According to DFT (r2SCAN), Rh migration by the interstitial mechanism in Ta (P42/mnm) (remark: this method missed its lab check) has an E_saddle,max − E_sub of 4.45 eV.
At the DFT (r2SCAN) level, Fe hopping between interstitial positions in zirconium (Zr) (P63/mmc) (remark: this method missed its lab check) shows an E_saddle,max − E_sub of 0.84 eV.